compound & space group & theory & result \\
\hline
Sr6TeSe5 & C2/m, monoclinic & r2SCAN+rVV10 & average phonon frequency of the Sr atoms 115 cm^-1; average phonon frequency of the Te atoms 101 cm^-1; average phonon frequency of the Se atoms 120 cm^-1 \\
Ba2Ag2TeSeF2 & P4mm, tetragonal & r²SCAN & average phonon frequency of the Ag atoms 63 cm^-1; average phonon frequency of the Ba atoms 95 cm^-1; average phonon frequency of the Te atoms 100 cm^-1; average phonon frequency of the Se atoms 116 cm^-1; average phonon frequency of the F atoms 217 cm^-1 \\
YVO4 & I4_1/amd, tetragonal & r²SCAN & average phonon frequency of the Y atoms 182 cm^-1; average phonon frequency of the V atoms 432 cm^-1; average phonon frequency of the O atoms 432 cm^-1 \\
KNO2 & Cm, monoclinic & r²SCAN & average phonon frequency of the K atoms 119 cm^-1; average phonon frequency of the N atoms 610 cm^-1; average phonon frequency of the O atoms 391 cm^-1 \\
Fr2TcF6 & P-3m1 & r²SCAN & average phonon frequency of the Fr atoms 48 cm^-1; average phonon frequency of the Tc atoms 260 cm^-1; average phonon frequency of the F atoms 276 cm^-1 \\
CrBe12 & I4/mmm & r²SCAN & average phonon frequency of the Cr atoms 220 cm^-1; average phonon frequency of the Be atoms 524 cm^-1 \\
ZnInMoF6 & P312, trigonal & r2SCAN+U & average phonon frequency of the Zn atoms 182 cm^-1; average phonon frequency of the In atoms 53 cm^-1; average phonon frequency of the Mo atoms 221 cm^-1; average phonon frequency of the F atoms 272 cm^-1 \\
LiRhF6 & R-3, rhombohedral & r²SCAN & average phonon frequency of the Li atoms 298 cm^-1; average phonon frequency of the Rh atoms 289 cm^-1; average phonon frequency of the F atoms 310 cm^-1 \\
Ba2(C3O3N3)(OCN) & P-1, triclinic & r²SCAN & average phonon frequency of the Ba atoms 94 cm^-1; average phonon frequency of the C atoms 951 cm^-1; average phonon frequency of the O atoms 485 cm^-1; average phonon frequency of the N atoms 664 cm^-1 \\
B2 YMg & - & r²SCAN & average phonon frequency of the Y atoms 104 cm^-1; average phonon frequency of the Mg atoms 196 cm^-1 \\
K4P2S6·4H2O & P2_1/c, monoclinic & r²SCAN & average phonon frequency of the K atoms 108 cm^-1; average phonon frequency of the H atoms 1643 cm^-1; average phonon frequency of the P atoms 408 cm^-1; average phonon frequency of the O atoms 340 cm^-1; average phonon frequency of the S atoms 219 cm^-1 \\
Gd2W3O12 & Pbcn, orthorhombic & r²SCAN & average phonon frequency of the Gd atoms 134 cm^-1; average phonon frequency of the W atoms 201 cm^-1; average phonon frequency of the O atoms 430 cm^-1 \\
olivine-type Mn2SnSe4 & - & r2SCAN+rVV10 & average phonon frequency of the Mn atoms 128 cm^-1; average phonon frequency of the Sn atoms 144 cm^-1; average phonon frequency of the Se atoms 137 cm^-1 \\
Ba3Al10TiO20 & C2/m, monoclinic & r²SCAN & average phonon frequency of the Ba atoms 100 cm^-1; average phonon frequency of the Al atoms 463 cm^-1; average phonon frequency of the Ti atoms 324 cm^-1; average phonon frequency of the O atoms 479 cm^-1 \\
Rb2K2BeAs2 & R-3m & r2SCAN+rVV10 & average phonon frequency of the Rb atoms 69 cm^-1; average phonon frequency of the K atoms 96 cm^-1; average phonon frequency of the Be atoms 452 cm^-1; average phonon frequency of the As atoms 111 cm^-1 \\
Sr3P6O6N8 & P-3, trigonal & r²SCAN & average phonon frequency of the Sr atoms 111 cm^-1; average phonon frequency of the P atoms 602 cm^-1; average phonon frequency of the O atoms 493 cm^-1; average phonon frequency of the N atoms 673 cm^-1 \\
MnAs2O4 & P4_2/mbc, tetragonal & r2SCAN+U & average phonon frequency of the Mn atoms 195 cm^-1; average phonon frequency of the As atoms 222 cm^-1; average phonon frequency of the O atoms 410 cm^-1 \\
Na2ZnSi2O6 & Fdd2, orthorhombic & r²SCAN & average phonon frequency of the Na atoms 192 cm^-1; average phonon frequency of the Zn atoms 193 cm^-1; average phonon frequency of the Si atoms 590 cm^-1; average phonon frequency of the O atoms 498 cm^-1 \\
η-Ti4Ni2O & - & r²SCAN & average phonon frequency of the Ti atoms 234 cm^-1; average phonon frequency of the Ni atoms 179 cm^-1; average phonon frequency of the O atoms 442 cm^-1 \\
Zn3TeS2 & Cc, monoclinic & r²SCAN & average phonon frequency of the Zn atoms 144 cm^-1; average phonon frequency of the Te atoms 125 cm^-1; average phonon frequency of the S atoms 263 cm^-1 \\
Cs2Li3I5 & C2/m, monoclinic & r2SCAN+rVV10 & average phonon frequency of the Cs atoms 53 cm^-1; average phonon frequency of the Li atoms 238 cm^-1; average phonon frequency of the I atoms 58 cm^-1 \\
CsV(SO4)2 & P-3 & r2SCAN+U & average phonon frequency of the Cs atoms 59 cm^-1; average phonon frequency of the V atoms 294 cm^-1; average phonon frequency of the S atoms 682 cm^-1; average phonon frequency of the O atoms 511 cm^-1 \\
Ba2Gd2Si4O13 & C2/c, monoclinic & r²SCAN & average phonon frequency of the Ba atoms 100 cm^-1; average phonon frequency of the Gd atoms 137 cm^-1; average phonon frequency of the Si atoms 587 cm^-1; average phonon frequency of the O atoms 481 cm^-1 \\
Sr3GaP3 & Cmce, orthorhombic & r2SCAN+rVV10 & average phonon frequency of the Sr atoms 111 cm^-1; average phonon frequency of the Ga atoms 176 cm^-1; average phonon frequency of the P atoms 224 cm^-1 \\
K2Ca3Si3O10 & C2/c, monoclinic & r²SCAN & average phonon frequency of the K atoms 156 cm^-1; average phonon frequency of the Ca atoms 212 cm^-1; average phonon frequency of the Si atoms 591 cm^-1; average phonon frequency of the O atoms 461 cm^-1 \\
Sr4SbAsO & I4mm, tetragonal & r2SCAN+rVV10 & average phonon frequency of the Sr atoms 113 cm^-1; average phonon frequency of the Sb atoms 95 cm^-1; average phonon frequency of the As atoms 116 cm^-1; average phonon frequency of the O atoms 327 cm^-1 \\
zircon-type EuCrO4 & - & r²SCAN & centroid of the phonon DOS 359 cm^-1; Debye temperature ΘD based on the mean phonon frequency ⟨ω⟩ 688 K; largest gap in the vibrational density of states (VDOS) 214 cm^-1; zero-point vibrational energy 66.7 meV per atom; specific heat capacity at constant volume cV (T = 298 K) 0.425 kJ/(kg K) \\
K2ZrO3 & Pnma, orthorhombic & r²SCAN & average phonon frequency of the K atoms 129 cm^-1; average phonon frequency of the Zr atoms 241 cm^-1; average phonon frequency of the O atoms 375 cm^-1 \\
Ag3MnF7 & Cm, monoclinic & r2SCAN+U & centroid of the phonon DOS 211 cm^-1; Debye temperature ΘD based on the mean phonon frequency ⟨ω⟩ 404 K; largest gap in the vibrational density of states (VDOS) 68 cm^-1; zero-point vibrational energy 39.2 meV per atom; specific heat capacity at constant volume cV (T = 298 K) 0.480 kJ/(kg K) \\
CsGdTe4 & P4/nbm, tetragonal & r2SCAN+rVV10 & average phonon frequency of the Cs atoms 55 cm^-1; average phonon frequency of the Gd atoms 98 cm^-1; average phonon frequency of the Te atoms 95 cm^-1 \\
NdTeF & P4/nmm & r²SCAN & average phonon frequency of the Nd atoms 111 cm^-1; average phonon frequency of the Te atoms 111 cm^-1; average phonon frequency of the F atoms 223 cm^-1 \\
demicheleite-(Br) (BiSBr) & - & r2SCAN+rVV10 & average phonon frequency of the Bi atoms 76 cm^-1; average phonon frequency of the S atoms 243 cm^-1; average phonon frequency of the Br atoms 91 cm^-1 \\